DFT results

* YTi2Pt2 (I4/mmm): r2SCAN CIELAB lightness L* 76, a* -1, color parameter b* 6, C* value in CIELAB color space 6
* AgInSn (Ima2, no. 46): r2SCAN CIELAB lightness L* 92, a* 0.00, color parameter b* 2, C* value in CIELAB color space 2
* RhSnY (P6̄2m, no. 189): r2SCAN CIELAB lightness L* 75, a* -2, color parameter b* 0.00, C* value in CIELAB color space 2
* Ni₆TaW (Pmm2, no. 25): r2SCAN CIELAB lightness L* 81, a* 0.00, color parameter b* 0.00, C* value in CIELAB color space 0.00
* AuNTiZr (Cmcm, no. 63): r2SCAN CIELAB lightness L* 76, a* 3, color parameter b* -1, C* value in CIELAB color space 3
* Bi₂Sb₂Te₃ (R3̄m, no. 166): r2SCAN+rVV10 CIELAB lightness L* 88, a* 0.00, color parameter b* -1, C* value in CIELAB color space 1
* Al₂Ga₂Zn₅ (Imma, no. 74): r2SCAN CIELAB lightness L* 94, a* 0.00, color parameter b* -1, C* value in CIELAB color space 1
* DyNi4Cd (F-43m): r2SCAN CIELAB lightness L* 82, a* 0.00, color parameter b* 14, C* value in CIELAB color space 14
* Ir5InGa4 (P4/mmm): r2SCAN CIELAB lightness L* 74, a* 0.00, color parameter b* 6, C* value in CIELAB color space 6
* BaGa₃Pd (Cmcm, no. 63): r2SCAN CIELAB lightness L* 80, a* -1, color parameter b* 14, C* value in CIELAB color space 14
* ordered MgIn₀.₈Ga₀.₂ (P4/mmm, no. 123): r2SCAN CIELAB lightness L* 92, a* -3, color parameter b* 0.00, C* value in CIELAB color space 3
* SrRh2Si2 (I4/mmm): r2SCAN CIELAB lightness L* 71, a* 2, color parameter b* 3, C* value in CIELAB color space 4
* Au₄La₃Zn₄ (Immm, no. 71): r2SCAN CIELAB lightness L* 82, a* 1, color parameter b* 6, C* value in CIELAB color space 6
* Al₇Cu₅Zr (Imm2, no. 44): r2SCAN CIELAB lightness L* 81, a* 0.00, color parameter b* 0.00, C* value in CIELAB color space 1
* CaPtSn2 (P21/m): r2SCAN CIELAB lightness L* 75, a* -5, color parameter b* 1, C* value in CIELAB color space 5
* PdPt₃Sr₄ (Pmm2, no. 25): r2SCAN CIELAB lightness L* 70, a* 1, color parameter b* -4, C* value in CIELAB color space 4
* Sr3Ag2Sn3 (Cmcm): r2SCAN CIELAB lightness L* 75, a* -2, color parameter b* 0.00, C* value in CIELAB color space 2
* MgSnSr₂ (Fm3̄m, no. 225): r2SCAN CIELAB lightness L* 79, a* 0.00, color parameter b* -10, C* value in CIELAB color space 10
* AuRh₂Ru (P4/mmm, no. 123): r2SCAN CIELAB lightness L* 90, a* -1, color parameter b* 3, C* value in CIELAB color space 3
* Ni₅Ti₃ (Ibam, no. 72): r2SCAN CIELAB lightness L* 79, a* 1, color parameter b* -3, C* value in CIELAB color space 3
* Ga₅IrSc₃ (Amm2, no. 38): r2SCAN CIELAB lightness L* 77, a* 2, color parameter b* 0.00, C* value in CIELAB color space 2
* Ir₆MgSc₅ (Immm, no. 71): r2SCAN CIELAB lightness L* 80, a* 0.00, color parameter b* 23, C* value in CIELAB color space 23
* Cu₂Ga₈Ir (C2/m, no. 12): r2SCAN CIELAB lightness L* 85, a* 0.00, color parameter b* 0.00, C* value in CIELAB color space 0.00
* SSeTa (P3m1, no. 156): r2SCAN+rVV10 CIELAB lightness L* 69, a* 4, color parameter b* 24, C* value in CIELAB color space 25